DFT results

Task: estimate the r2SCAN+rVV10 result for the ligand transfer F* + GeCl4 → Cl* + GeFCl3, which hands Cl to a top Mg atom (originally bonded to 5 F) on MgF2 (110) (in-plane supercell area: 1.58 nm2) (remark: the saddle covers only part of the step).
Answer: zero-point correction to the activation barrier (from the adsorbed state) -0.01 eV and zero-point correction to the transition-state energy (relative to the separated reactants) -0.01 eV